Calculated properties

[r2SCAN] N4 Sr1 Zr3 (R-3m, rhombohedral): interband part of Im ε(ω) at a photon energy of 0.5 eV = 6.6, interband part of Im ε(ω) at a photon energy of 0.75 eV = 9.4, interband part of Im ε(ω) at a photon energy of 1 eV = 30, interband part of Im ε(ω) at a photon energy of 1.25 eV = 12, interband part of Im ε(ω) at a photon energy of 1.5 eV = 5.7, interband part of Im ε(ω) at a photon energy of 2 eV = 1.2
[r2SCAN] Ag1 B2 Ca2 Rh5 (P4/mbm, tetragonal): dNN(Rh–B) = 2.15 angstrom, dNN(Ca–B) = 2.77 angstrom, dNN(Rh–Ag) = 2.79 angstrom
[r²SCAN+rVV10] K2AgPS4 (P-1): volume per atom = 24.9 Å3/atom
[r²SCAN+rVV10] Fe1 Sn3 Te1 (Pm-3m, cubic): energy above hull (E_hull) = 182 meV per atom, atomisation energy per atom = 3.50 eV atom⁻¹, crystallographic density Dx = 7.38 g cm⁻³, formation energy per atom including spin-orbit coupling = 0.073 eV atom⁻¹
[r²SCAN shifted to the HSE06 gap] Cs1 Mo1 O6 Pa1 (Imma, orthorhombic): calculated absorption onset relative to the band gap = 0.53 eV, direct optical absorption onset E_onset at 10 μm⁻¹ = 3.55 eV, coefficient of direct absorption for 589 nm light = 0.00 per μm, ideal solar conversion efficiency of a 0.5 micron thick PV cell without phonon-assisted absorption = 4.0 %
[r2SCAN] Au1 Mg1 Sc1 Zn1 (F-43m, cubic): interband part of Im ε(ω) at a photon energy of 3 eV = 14, interband part of Im ε(ω) at a photon energy of 5 eV = 6.9
[r²SCAN+rVV10] Cd1 S4 Tl2 U1 (P2/m, monoclinic): Nv at 300 K = 1.6e+20 cm^-3, valence-band separation Ev1 − Ev2 within the VBM spin channel = 0.40 eV, separation of the valence-band edges of the two spin channels = 0.99 eV
[r2SCAN] Al1 Pd1 Ta1 (I4mm, tetragonal): electric field gradient (EFG) Vzz at tantalum nuclei = 9.99 ×10²¹ V/m², EFG asymmetry parameter η at the Ta site = 0.00, absolute value of eQV_zz/h at the tantalum nucleus = 766 MHz, max. NQR freq. (Ta) = 164 MHz, electric field gradient (EFG) Vzz at palladium nuclei = -0.26 ×10²¹ V/m², EFG asymmetry parameter η at the Pd site = 0.00
[r2SCAN] Al2 La1 Ni4 Y2 (C2/m, monoclinic): 5d-projected local density of states at the Fermi level per eV per lanthanum atom = 0.82, 4f-projected local density of states at the Fermi level per eV per lanthanum atom = 0.076, 4d-projected local density of states at the Fermi level per eV per yttrium atom = 0.73, 3d-projected local density of states at the Fermi level per eV per nickel atom = 0.48, 3p-projected local density of states at the Fermi level per eV per aluminum atom = 0.51
[r2SCAN] YPt2Ga2 (I4/mmm): ħω_p (intraband, unscreened) = 6.26 eV, minimum unscreened plasma energy over polarizations = 5.33 eV, lowest-energy plasmon = 14.16 eV, quasi-static Q_LSPR (−ε1/ε2) at 633 nm = 1.2, solar absorptance αs (opaque) = 32 %, T_lum (film thickness 10 nm) = 49 %
[r²SCAN+rVV10] C12H20MnN6O8S2 (C2/m, monoclinic): absolute value of eQV_zz/h at the sulfur nucleus = 35.1 MHz, max. NQR freq. (S) = 17.6 MHz
[r²SCAN+U] NiFe3Sb2(PO4)6 (R3): enthalpy of formation = -2.06 eV atom⁻¹
[r²SCAN+rVV10 shifted to the HSE06 gap] C12H15F3N4O2Sn (P-1): direct optical absorption onset E_onset at 1 μm⁻¹ = 5.35 eV, calculated absorption onset relative to the band gap = 0.06 eV, direct optical absorption onset E_onset at 10 μm⁻¹ = 5.67 eV, coefficient of direct absorption for 589 nm light = 0.00 per μm, ideal solar conversion efficiency of a 0.5 micron thick PV cell without phonon-assisted absorption = 0.0 %
[HSE06] RbAg2MnBr6 (P1): largest absolute integrated magnetization in any Mn atomic sphere = 4.48 μB, largest absolute integrated magnetization in any Ag atomic sphere = 0.17 μB, largest absolute integrated magnetization in any Br atomic sphere = 0.12 μB
[r²SCAN+rVV10] C8H17NO2 (P21, monoclinic): G-modulus = 8.2 GPa, elastic modulus = 21.1 GPa, lateral contraction ratio ν = 0.29, crystallographic density Dx = 1.27 g cm⁻³, hydrostatic bulk modulus = 15.8 GPa, universal anisotropy = 1.1
[r2SCAN] FeAsP (P21/c): electron effective mass at 9° from the normal to the ab plane = 0.99 m0, effective electron mass at 9° to the a direction = 1.1 m0, electron m* (∥ b) = 3.0 m0
[r2SCAN] Mg4Pd2Ga3 (C2/m): width of the energy range where the principal components of Re ε differ in sign = 0.00 eV, average interband dielectric loss factor ε″ over the 800–2500 nm band = 47
[r2SCAN] Co1 Np1 S3 Tl1 (Cmcm, orthorhombic): magnetic moment per atom = 0.00 μB per atom
[r2SCAN] Fe4 Ni1 Zr1 (F-43m, cubic): enthalpy of formation = -0.03 eV atom⁻¹
[r²SCAN+SOC] Li7 O6 Sb1 (P1, triclinic): spin-splitting energy ΔE (VB) = 2 meV, SOC-induced conduction-band spin splitting = 0.00 meV
[r2SCAN] La2PdGe (Amm2): per-atom electron population of the occupied La(5d) states = 2.0, normalized first moment of the occupied La 5d projected density of states about EF = -1.92 eV, per-atom electron population of the occupied La(4f) states = 0.2, normalized first moment of the occupied La 4f projected density of states about EF = -1.49 eV, per-atom electron population of the occupied Pd(4d) states = 9.2, normalized first moment of the occupied Pd 4d projected density of states about EF = -3.24 eV
[r²SCAN+rVV10] Al1 Ba1 Pd1 Sr1 (R3m, rhombohedral): G-modulus = 5.7 GPa, elastic modulus = 15.5 GPa, lateral contraction ratio ν = 0.37, crystallographic density Dx = 4.14 g cm⁻³, hydrostatic bulk modulus = 18.9 GPa, universal anisotropy = 1.7
[r2SCAN] La2 Si2 Sr1 (P4/mbm, tetragonal): R at λ = 450 nm = 48 %, R at λ = 550 nm = 46 %, R at λ = 633 nm = 52 %, R at λ = 650 nm = 52 %
[r²SCAN+rVV10] Ca5 Se6 Sr1 (C2/m, monoclinic): energy separation between the two highest valence bands = 0.00 eV
[r2SCAN] Ag2 Ga1 Sn1 Sr1 (I4mm, tetragonal): mean Bader charge on strontium atoms = 1.42 e, mean Bader charge on silver atoms = -0.47 e, mean Bader charge on gallium atoms = -0.12 e, mean Bader charge on tin atoms = -0.36 e
[r²SCAN+rVV10] Cs3Ta2S11 (P21/c): energy above hull (E_hull) = 0.0 meV per atom, atomisation energy per atom = 4.35 eV atom⁻¹, crystallographic density Dx = 3.99 g cm⁻³, formation energy per atom including spin-orbit coupling = -1.046 eV atom⁻¹
[r²SCAN+U] Cr1 O4 Ta1 (I41md, tetragonal): stiffness coefficient c11 = 490 GPa, stiffness coefficient c12 = 28.4 GPa, stiffness coefficient c13 = 155 GPa, stiffness coefficient c33 = 453 GPa, stiffness coefficient c44 = 120 GPa, stiffness coefficient c66 = 46.0 GPa
[r²SCAN+rVV10] C7H7ClO4 (P-1, triclinic): hydrostatic pressure coefficient of the energy gap = -166 meV/GPa, calculated band gap volume deformation potential = 2.19 eV, calculated direct band gap deformation potential ∂Eg,dir/∂ln V = 1.29 eV, hydrostatic bulk modulus = 13.2 GPa
[HSE06] Zr3Pt4Sb4 (I-42m): calculated VBM–CBM gap = 1.42 eV
[r2SCAN] Ca3 S8 Sc1 Y3 (R-3m, rhombohedral): electric field gradient (EFG) Vzz at calcium nuclei = -0.59 ×10²¹ V/m², EFG asymmetry parameter η at the Ca site = 0.02, absolute value of eQV_zz/h at the calcium nucleus = 0.580 MHz, max. NQR freq. (Ca) = 0.124 MHz, electric field gradient (EFG) Vzz at yttrium nuclei = -1.43 ×10²¹ V/m², EFG asymmetry parameter η at the Y site = 0.59
[HSE06] In4 P4 S1 Zn1 (R3m, rhombohedral): calculated minimum direct band gap = 1.38 eV, calculated SOC-corrected band gap = 1.34 eV
[r²SCAN+U+rVV10] Cl6 Mn1 Sr1 Tl1 (P-3, trigonal): volume per atom = 28.0 Å3/atom